Computed values

crystal  symmetry  case  method  remark  result
Si2CGe  P6_3mc, hexagonal  neutral Ge_C defect, supercell of 32 atoms  GFN1-xTB (tight binding)  -  density of states within about 0.4 eV of the Fermi level 0.149 states/eV per atom
intermetallic Co3NiFe4  Im-3m, cubic  neutral v_Ni defect, supercell of 32 atoms  DFT-r2SCAN  -  density of states within about 0.4 eV of the Fermi level 0.545 states/eV per atom; spin polarisation near the Fermi level -51.72 %; net spin moment of the cell 72.41 μB; largest spin moment on one atom 3.130 μB
Co2NiSi6  P-3m1  Ge substituting for Si (next to 3 Co, 1 Ni and 6 Si), 16.7% Ge  DFT-r2SCAN  -  density of states within about 0.4 eV of the Fermi level 0.216 states/eV per atom
Ga4PAs2Sb  R3m, rhombohedral  Si_As defect (site 2 of 2), x_Si = 25%  DFT-PBEsol  -  density of states within about 0.4 eV of the Fermi level 0.127 states/eV per atom
L12 PtAu3  -  -  DFT-r2SCAN  doubtful  density of states within about 0.4 eV of the Fermi level 0.376 states/eV per atom
NaAlSi (sodium aluminum silicide)  P4/nmm, tetragonal  Mg_Na defect, x_Mg = 6.25%  r2SCAN+D4  -  density of states within about 0.4 eV of the Fermi level 0.117 states/eV per atom
L12-ordered AgAu3  -  -  DFT-r2SCAN  -  density of states within about 0.4 eV of the Fermi level 0.264 states/eV per atom; shear modulus (Hill average) 24.00 GPa; Young's modulus (Hill average) 68.15 GPa; highest zone-centre vibration of the computed cell 149.1 cm⁻¹; energy of mixing from Ag and Au in the Fm-3m structure -58.19 meV/atom; Poisson's ratio (Hill average) 0.419
TiRuO4 (titanium ruthenium oxide)  P-42_1m, tetragonal  -  revTPSS  -  density of states within about 0.4 eV of the Fermi level 0.503 states/eV per atom
intermetallic Mn2Co2Al3In  Fmmm, orthorhombic  -  DFT-PBE  -  density of states within about 0.4 eV of the Fermi level 0.789 states/eV per atom; spin polarisation near the Fermi level -41.20 %; largest spin moment on one atom 1.949 μB; energy of mixing from MnCoAl2 and MnCoIn2 in the P4/mmm structure 84.46 meV/atom
SrIrO3 (strontium iridium oxide)  Cmcm, orthorhombic  neutral v_Sr defect, supercell of 30 atoms  RPBE  doubtful  density of states within about 0.4 eV of the Fermi level 0.549 states/eV per atom
CdCuGe (cadmium copper germanide)  Ima2, orthorhombic  -  DFT-PBEsol  -  density of states within about 0.4 eV of the Fermi level 0.347 states/eV per atom
intermetallic Li2NiIn  F-43m, cubic  neutral In_Li defect (next to 4 In and 4 Li), supercell of 32 atoms  DFT-PBEsol  -  density of states within about 0.4 eV of the Fermi level 0.418 states/eV per atom
intermetallic ZrW2  Fd-3m, cubic  neutral W_Zr defect, supercell of 24 atoms  revPBE  -  density of states within about 0.4 eV of the Fermi level 0.490 states/eV per atom
Ti3Ta2Si3 (titanium tantalum silicide)  Ama2, orthorhombic  neutral Ti_Ta defect (15-fold site), supercell of 32 atoms  DFT (LDA)  -  density of states within about 0.4 eV of the Fermi level 0.744 states/eV per atom
ZrTi2PtSi4  Pm  Al substituting for Si (site 1 of 4), 1 in 16  DFT-PBEsol  -  density of states within about 0.4 eV of the Fermi level 0.592 states/eV per atom
V2TaMoC4 (vanadium tantalum molybdenum carbide)  C2/m, monoclinic  -  DFT-PBE  -  density of states within about 0.4 eV of the Fermi level 0.482 states/eV per atom
FeSi-type PtAl  -  -  DFT-r2SCAN  -  density of states within about 0.4 eV of the Fermi level 0.227 states/eV per atom
Si3C2Ge  I-4m2, tetragonal  -  DFT-PBE  -  density of states within about 0.4 eV of the Fermi level 0.204 states/eV per atom
Pt2Cu2TeS3  I4/mmm, tetragonal  -  DFT-r2SCAN  -  density of states within about 0.4 eV of the Fermi level 0.503 states/eV per atom
intermetallic ScAl3  P4/mmm, tetragonal  Ge_Al defect (site 1 of 2), doped with 16.7% germanium and biaxially strained by -1.5% in the (001) plane  SCAN  -  density of states within about 0.4 eV of the Fermi level 0.403 states/eV per atom
SnAs  I4/mmm  -  DFT-PBE  -  density of states within about 0.4 eV of the Fermi level 0.389 states/eV per atom; Drude plasma energy (mean over directions) 8.528 eV; Drude plasma energy (in the basal plane) 8.524 eV; Drude plasma energy (along c) 8.534 eV; resistivity times mean free path, ρλ (mean over directions) 9.766 10⁻¹⁶ Ω m²; resistivity times mean free path, ρλ (in the basal plane) 9.807 10⁻¹⁶ Ω m²
CuCo2BiO4 (copper cobalt bismuth oxide)  P-1, triclinic  -  DFT-PBE  doubtful  density of states within about 0.4 eV of the Fermi level 0.331 states/eV per atom
Sn5Si2Ge  I-42m, tetragonal  -  DFT-PBE  -  density of states within about 0.4 eV of the Fermi level 0.051 states/eV per atom
MoSi2 (molybdenum silicide)  Fmmm, orthorhombic  neutral Si_Mo defect, biaxial ε_∥ = +0.75% on (110), 27 atoms/cell  AM05  -  density of states within about 0.4 eV of the Fermi level 0.267 states/eV per atom